First-principles data

Formula	Space group	System	Method	Remark	Result
NdRh₃Sb₂	C2/m, #12	-	DFT-r2SCAN	4f levels left out	calculated energy gap 0.00 eV
Zr3Rh	I-42m	no spin	DFT-r2SCAN	-	formation energy per atom -0.44 eV atom⁻¹
BaAl2O4	P6322	-	DFT-r2SCAN	-	magnetic moment 0.00 μB/atom
(103)-oriented SrPt₅Si₂ surface	Immm, #71	-	DFT-r2SCAN	-	work function φ 4.27 eV